Relaxed structures from a DFT study of Al(iPr-amd)I adsorbed on Al-terminated NiAl(100)

They can include metastable forms and reference structures, such as a clean host or a free molecule. Learned potentials proposed many of the starting structures, and made any amorphous part.

A slab (Al73C8H17IN2Ni54), relaxed in rev-vdW-DF2 with the first 72 atoms held:
155
Lattice="12.2214 0 0 0 12.2214 0 0 0 27.5" pbc="T T F"
Al 2.037 0 6
Al 6.111 0 6
Al 10.184 0 6
Al 0 2.037 6
Al 4.074 2.037 6
Al 8.148 2.037 6
Al 2.037 4.074 6
Al 6.111 4.074 6
Al 10.184 4.074 6
Al 0 6.111 6
Al 4.074 6.111 6
Al 8.148 6.111 6
Al 2.037 8.148 6
Al 6.111 8.148 6
Al 10.184 8.148 6
Al 0 10.184 6
Al 4.074 10.184 6
Al 8.148 10.184 6
Ni 0 0 7.44
Ni 4.074 0 7.44
Ni 8.148 0 7.44
Ni 2.037 2.037 7.44
Ni 6.111 2.037 7.44
Ni 10.184 2.037 7.44
Ni 0 4.074 7.44
Ni 4.074 4.074 7.44
Ni 8.148 4.074 7.44
Ni 2.037 6.111 7.44
Ni 6.111 6.111 7.44
Ni 10.184 6.111 7.44
Ni 0 8.148 7.44
Ni 4.074 8.148 7.44
Ni 8.148 8.148 7.44
Ni 2.037 10.184 7.44
Ni 6.111 10.184 7.44
Ni 10.184 10.184 7.44
Al 2.037 0 8.881
Al 6.111 0 8.881
Al 10.184 0 8.881
Al 0 2.037 8.881
Al 4.074 2.037 8.881
Al 8.148 2.037 8.881
Al 2.037 4.074 8.881
Al 6.111 4.074 8.881
Al 10.184 4.074 8.881
Al 0 6.111 8.881
Al 4.074 6.111 8.881
Al 8.148 6.111 8.881
Al 2.037 8.148 8.881
Al 6.111 8.148 8.881
Al 10.184 8.148 8.881
Al 0 10.184 8.881
Al 4.074 10.184 8.881
Al 8.148 10.184 8.881
Ni 0 0 10.321
Ni 4.074 0 10.321
Ni 8.148 0 10.321
Ni 2.037 2.037 10.321
Ni 6.111 2.037 10.321
Ni 10.184 2.037 10.321
Ni 0 4.074 10.321
Ni 4.074 4.074 10.321
Ni 8.148 4.074 10.321
Ni 2.037 6.111 10.321
Ni 6.111 6.111 10.321
Ni 10.184 6.111 10.321
Ni 0 8.148 10.321
Ni 4.074 8.148 10.321
Ni 8.148 8.148 10.321
Ni 2.037 10.184 10.321
Ni 6.111 10.184 10.321
Ni 10.184 10.184 10.321
Al 10.18 8.154 11.749
Al 10.181 12.215 11.749
Al 2.05 0.009 11.775
Al 6.097 0.004 11.784
Al 0.013 2.039 11.776
Al 4.068 2.025 11.784
Al 8.135 2.027 11.769
Al 2.032 4.074 11.786
Al 6.116 4.074 11.787
Al 10.203 4.074 11.767
Al 0.013 6.109 11.776
Al 4.068 6.123 11.784
Al 8.136 6.12 11.769
Al 2.05 8.139 11.775
Al 6.097 8.144 11.784
Al 4.074 10.185 11.805
Al 8.15 10.184 11.759
Al 12.219 10.185 11.759
Ni 10.181 2.011 13.215
Ni 4.075 4.074 13.213
Ni 8.197 4.074 13.198
Ni 10.181 6.137 13.215
Ni 8.186 8.174 13.215
Ni 12.175 8.172 13.193
Ni 2.021 10.184 13.235
Ni 6.138 10.185 13.216
Ni 8.186 12.195 13.214
Ni 12.175 12.197 13.194
Ni 6.053 2.035 13.274
Ni 2.079 2.071 13.305
Ni 0 4.075 13.274
Ni 2.08 6.078 13.303
Ni 6.054 6.112 13.275
Ni 10.177 10.184 13.256
Ni 4.073 0.075 13.405
Ni 4.072 8.074 13.405
Al 1.968 0 14.55
Al 10.19 0.002 14.638
Al 8.152 2.02 14.593
Al 12.202 2.011 14.593
Al 6.258 4.074 14.626
Al 10.18 4.074 14.625
Al 8.152 6.127 14.592
Al 12.202 6.139 14.594
Al 1.968 8.147 14.551
Al 10.19 8.146 14.638
Al 6.17 8.152 14.6
Al 4.088 10.185 14.607
Al 8.146 10.185 14.646
Al 12.209 10.184 14.638
Al 6.17 12.218 14.602
Al 1.984 4.075 14.7
Al 4.059 2.16 14.786
Al 4.06 5.989 14.784
C 2.798 4.078 16.6
N 3.764 2.836 16.672
N 3.77 5.316 16.671
Al 5.284 4.072 16.918
H 2.564 0.101 16.956
H 4.878 0.255 17.041
H 4.905 7.889 17.037
H 2.589 8.057 16.956
H 1.434 1.396 17.417
H 1.452 6.776 17.438
H 1.108 3.213 17.629
H 1.111 4.956 17.619
C 2.373 0.906 17.694
C 1.768 4.084 17.718
C 2.4 7.258 17.701
C 3.587 1.838 17.792
C 3.605 6.314 17.792
C 4.83 0.95 17.896
H 5.768 1.519 17.94
H 5.79 6.615 17.927
C 4.856 7.191 17.891
H 2.222 0.401 18.661
H 3.508 2.415 18.729
H 2.19 4.088 18.737
H 3.526 5.739 18.729
H 2.264 7.77 18.667
H 4.772 0.34 18.811
H 4.811 7.8 18.808
I 6.233 4.068 19.319

A slab (Al73C8H17IN2Ni54), relaxed in rev-vdW-DF2 with the first 72 atoms held:
155
Lattice="12.2214 0 0 0 12.2214 0 0 0 27.5" pbc="T T F"
Al 2.037 0 6
Al 6.111 0 6
Al 10.184 0 6
Al 0 2.037 6
Al 4.074 2.037 6
Al 8.148 2.037 6
Al 2.037 4.074 6
Al 6.111 4.074 6
Al 10.184 4.074 6
Al 0 6.111 6
Al 4.074 6.111 6
Al 8.148 6.111 6
Al 2.037 8.148 6
Al 6.111 8.148 6
Al 10.184 8.148 6
Al 0 10.184 6
Al 4.074 10.184 6
Al 8.148 10.184 6
Ni 0 0 7.44
Ni 4.074 0 7.44
Ni 8.148 0 7.44
Ni 2.037 2.037 7.44
Ni 6.111 2.037 7.44
Ni 10.184 2.037 7.44
Ni 0 4.074 7.44
Ni 4.074 4.074 7.44
Ni 8.148 4.074 7.44
Ni 2.037 6.111 7.44
Ni 6.111 6.111 7.44
Ni 10.184 6.111 7.44
Ni 0 8.148 7.44
Ni 4.074 8.148 7.44
Ni 8.148 8.148 7.44
Ni 2.037 10.184 7.44
Ni 6.111 10.184 7.44
Ni 10.184 10.184 7.44
Al 2.037 0 8.881
Al 6.111 0 8.881
Al 10.184 0 8.881
Al 0 2.037 8.881
Al 4.074 2.037 8.881
Al 8.148 2.037 8.881
Al 2.037 4.074 8.881
Al 6.111 4.074 8.881
Al 10.184 4.074 8.881
Al 0 6.111 8.881
Al 4.074 6.111 8.881
Al 8.148 6.111 8.881
Al 2.037 8.148 8.881
Al 6.111 8.148 8.881
Al 10.184 8.148 8.881
Al 0 10.184 8.881
Al 4.074 10.184 8.881
Al 8.148 10.184 8.881
Ni 0 0 10.321
Ni 4.074 0 10.321
Ni 8.148 0 10.321
Ni 2.037 2.037 10.321
Ni 6.111 2.037 10.321
Ni 10.184 2.037 10.321
Ni 0 4.074 10.321
Ni 4.074 4.074 10.321
Ni 8.148 4.074 10.321
Ni 2.037 6.111 10.321
Ni 6.111 6.111 10.321
Ni 10.184 6.111 10.321
Ni 0 8.148 10.321
Ni 4.074 8.148 10.321
Ni 8.148 8.148 10.321
Ni 2.037 10.184 10.321
Ni 6.111 10.184 10.321
Ni 10.184 10.184 10.321
Al 6.11 8.154 11.748
Al 6.117 12.216 11.75
Al 2.025 0.006 11.778
Al 10.202 -0.001 11.788
Al 0.005 2.018 11.783
Al 4.062 2.041 11.776
Al 8.162 2.03 11.77
Al 2.042 4.074 11.781
Al 6.092 4.077 11.771
Al 10.174 4.072 11.784
Al 0.004 6.125 11.782
Al 4.059 6.109 11.776
Al 8.155 6.119 11.771
Al 2.017 8.137 11.79
Al 10.198 8.148 11.783
Al 0.002 10.183 11.806
Al 4.082 10.187 11.754
Al 8.151 10.187 11.764
Ni 6.12 2.014 13.213
Ni 8.097 4.074 13.211
Ni 12.212 4.066 13.193
Ni 6.102 6.14 13.235
Ni 4.102 8.173 13.175
Ni 8.097 8.173 13.2
Ni 2.066 10.175 13.207
Ni 10.179 10.185 13.241
Ni 4.125 12.193 13.197
Ni 8.119 12.204 13.21
Ni 10.242 2.028 13.276
Ni 1.991 2.053 13.293
Ni 4.072 4.088 13.289
Ni 1.988 6.097 13.294
Ni 10.243 6.116 13.265
Ni 6.118 10.189 13.267
Ni 0.003 0.067 13.417
Ni 0.002 8.069 13.418
Al 6.114 0.008 14.636
Al 4.09 2.008 14.58
Al 8.148 2.023 14.6
Al 2.056 4.072 14.639
Al 6.11 4.072 14.628
Al 10.059 4.075 14.609
Al 8.145 6.13 14.591
Al 4.069 6.159 14.602
Al 10.105 8.145 14.587
Al 2.103 8.156 14.633
Al 6.097 8.152 14.629
Al 0.022 10.179 14.612
Al 4.077 10.176 14.636
Al 8.153 10.186 14.641
Al 2.111 12.21 14.563
Al 10.127 12.218 14.616
Al 0.02 2.148 14.799
Al 0.017 5.973 14.79
C 1.295 4.063 16.554
N 0.321 2.849 16.68
N 0.352 5.296 16.715
H 11.526 7.766 16.701
Al 11.027 4.117 16.9
H 1.594 0.232 17.049
H 11.437 0.297 17.124
H 3.241 3.335 17.148
H 1.591 6.907 17.327
C 2.481 4.045 17.508
H 2.967 5.032 17.488
H 2.651 1.518 17.68
C 0.684 6.387 17.704
C 11.754 7.393 17.713
C 1.7 1.001 17.838
H 10.511 1.585 17.95
C 0.472 1.914 17.855
C 11.454 1.021 17.956
H 10.841 6.949 18.138
H 12.028 8.27 18.318
H 2.25 3.792 18.553
H 1.762 0.457 18.794
H 0.513 2.54 18.767
H 11.486 0.445 18.893
I 9.677 4.202 19.087
C 0.941 5.948 19.161
H 0.321 5.083 19.437
H 1.99 5.714 19.361
H 0.655 6.768 19.836

A slab (Al73C8H17IN2Ni54), relaxed in rev-vdW-DF2 with the first 72 atoms held:
155
Lattice="12.2214 0 0 0 12.2214 0 0 0 27.5" pbc="T T F"
Al 2.037 0 6
Al 6.111 0 6
Al 10.184 0 6
Al 0 2.037 6
Al 4.074 2.037 6
Al 8.148 2.037 6
Al 2.037 4.074 6
Al 6.111 4.074 6
Al 10.184 4.074 6
Al 0 6.111 6
Al 4.074 6.111 6
Al 8.148 6.111 6
Al 2.037 8.148 6
Al 6.111 8.148 6
Al 10.184 8.148 6
Al 0 10.184 6
Al 4.074 10.184 6
Al 8.148 10.184 6
Ni 0 0 7.44
Ni 4.074 0 7.44
Ni 8.148 0 7.44
Ni 2.037 2.037 7.44
Ni 6.111 2.037 7.44
Ni 10.184 2.037 7.44
Ni 0 4.074 7.44
Ni 4.074 4.074 7.44
Ni 8.148 4.074 7.44
Ni 2.037 6.111 7.44
Ni 6.111 6.111 7.44
Ni 10.184 6.111 7.44
Ni 0 8.148 7.44
Ni 4.074 8.148 7.44
Ni 8.148 8.148 7.44
Ni 2.037 10.184 7.44
Ni 6.111 10.184 7.44
Ni 10.184 10.184 7.44
Al 2.037 0 8.881
Al 6.111 0 8.881
Al 10.184 0 8.881
Al 0 2.037 8.881
Al 4.074 2.037 8.881
Al 8.148 2.037 8.881
Al 2.037 4.074 8.881
Al 6.111 4.074 8.881
Al 10.184 4.074 8.881
Al 0 6.111 8.881
Al 4.074 6.111 8.881
Al 8.148 6.111 8.881
Al 2.037 8.148 8.881
Al 6.111 8.148 8.881
Al 10.184 8.148 8.881
Al 0 10.184 8.881
Al 4.074 10.184 8.881
Al 8.148 10.184 8.881
Ni 0 0 10.321
Ni 4.074 0 10.321
Ni 8.148 0 10.321
Ni 2.037 2.037 10.321
Ni 6.111 2.037 10.321
Ni 10.184 2.037 10.321
Ni 0 4.074 10.321
Ni 4.074 4.074 10.321
Ni 8.148 4.074 10.321
Ni 2.037 6.111 10.321
Ni 6.111 6.111 10.321
Ni 10.184 6.111 10.321
Ni 0 8.148 10.321
Ni 4.074 8.148 10.321
Ni 8.148 8.148 10.321
Ni 2.037 10.184 10.321
Ni 6.111 10.184 10.321
Ni 10.184 10.184 10.321
Al 0.011 2.026 11.747
Al 6.116 0 11.805
Al 10.184 0.001 11.759
Al 4.089 2.037 11.779
Al 8.135 2.041 11.778
Al 2.045 4.07 11.772
Al 6.122 4.055 11.773
Al 10.169 4.074 11.769
Al 4.061 6.114 11.752
Al 8.146 6.111 11.773
Al 12.186 6.11 11.764
Al 10.181 8.143 11.779
Al 2.043 8.158 11.768
Al 6.112 8.167 11.789
Al 0.018 10.188 11.752
Al 4.094 10.2 11.787
Al 8.137 10.18 11.778
Al 2.039 12.213 11.769
Ni 4.069 0.039 13.199
Ni 8.139 0.003 13.248
Ni 2.02 2.012 13.233
Ni 10.225 2.022 13.177
Ni 4.13 4.032 13.225
Ni 12.217 4.035 13.196
Ni 1.922 6.133 13.231
Ni 6.112 6.106 13.197
Ni 10.232 10.2 13.159
Ni 0.012 0.007 13.251
Ni 8.111 4.094 13.29
Ni 10.144 6.104 13.25
Ni 8.118 8.121 13.297
Ni 0.022 8.163 13.261
Ni 4.095 8.208 13.278
Ni 2.032 10.171 13.268
Ni 6.124 2.09 13.396
Ni 6.153 10.13 13.407
Al 3.933 6.095 14.445
Al 6.093 0.009 14.648
Al 10.194 -0.001 14.622
Al 8.224 2.035 14.579
Al 12.215 2.037 14.626
Al 10.197 4.039 14.598
Al 2.03 4.065 14.593
Al 12.162 6.075 14.62
Al 10.212 8.171 14.607
Al 4.07 10.24 14.623
Al 8.25 10.185 14.578
Al 12.201 10.2 14.604
Al 2.058 12.21 14.637
Al 4.034 2.05 14.664
Al 8.177 6.109 14.677
Al 2.036 8.153 14.656
Al 6.132 4.178 14.751
Al 6.122 8.038 14.752
N 6.41 4.891 16.64
C 7.371 6.112 16.597
N 6.411 7.339 16.646
Al 4.893 6.124 16.676
H 8.26 2.905 17.044
H 8.251 9.345 16.998
H 5.677 3.091 17.296
I 2.066 8.395 17.3
H 5.669 9.128 17.323
H 9.114 5.237 17.496
H 9.106 6.992 17.505
C 8.465 6.111 17.646
C 6.388 3.83 17.717
C 6.404 8.402 17.723
C 7.706 9.177 17.942
C 7.693 3.073 17.975
H 7.46 2.086 18.402
H 7.472 10.165 18.367
H 8.391 8.668 18.633
H 8.354 3.596 18.679
H 8.114 6.104 18.692
H 4.797 4.78 18.892
C 5.785 4.303 19.043
H 4.873 7.423 18.953
C 5.851 7.925 19.068
H 6.438 5.013 19.566
H 6.543 7.244 19.582
H 5.625 3.44 19.708
H 5.684 8.792 19.727
